Calculated properties

## SiO₂(101) (α-cristobalite, single SiOH: 4.9 nm⁻²), surface O atom (bonded to H, and to P of the adsorbate; accepting an H bond from O, donating an H bond to O; 1.4 Å above the adsorbate-free surface's top heavy atom) beside reacted PF5 (split into F4HOP (with OH from the slab, with no bond to the surface) and F (on Si)), surface coverage 0.61 nm⁻²
HSE06 ΔSCF on r²SCAN+rVV10 geometries results
remark: its lab check passed, but had no case like this; other products may be lower
O 1s core-level binding energy (CLBE, from the surface's pre-adsorption vacuum level, aligned to one measured peak): 539.52 eV
ΔEB(O 1s) relative to the substrate line: 1.56 eV